Simulation summary

Q: What does r2SCAN+D4 give for ScOI (P4/nmm)?
A: The minimum VB1–VB2 splitting over states near the VBM is 0.00 eV, the effective hole mass mh* along the direction of smallest mass is 0.40 m0, the mh* along the heaviest direction is 9.21 m0, the energy separation to the next band at the valence band maximum is 0.13 eV and the average in-plane hole effective mass is 0.40 m0.